First-principles data

Task: estimate the PET-OMAD-S (machine-learned potential) result for CaMgSbH (P4/nmm) (remark: without LO-TO splitting).
Answer: highest optical phonon frequency at Γ 794 cm-1

Q: What does GFN1-xTB (tight binding) give for In₄As₃Bi (P-43m) (remark: without LO-TO splitting)?
A: The highest optical phonon frequency at Γ is 201 cm-1.